Computed values

Compound  Case  Method  Remark  XPS chemical shift ΔE$_{b}$ of the Zn 2p level relative to its mean in the defect-free film [eV]
amorphous InGaZnO_x (In/Ga/Zn molar ratio 2/1/3)  Zn atom (neighbours O at 1.81, 1.86 and 2.01 Å; nearest metal In at 2.82 Å; 2.73 Å from the defect) at an O vacancy (charge +2; the missing O was bonded to 1 Ga and 2 Zn; nearest metals Zn at 2.0 Å, Ga at 2.4 Å, Zn at 2.7 Å, Zn at 2.8 Å and Ga at 3.3 Å)  HSE06 ΔSCF on r2SCAN geometries  not checked against measurements; a learned potential made the glass; includes a lasting rearrangement of the glass; without the cell's charged background, about 0.2 eV higher per unit of positive charge  0.51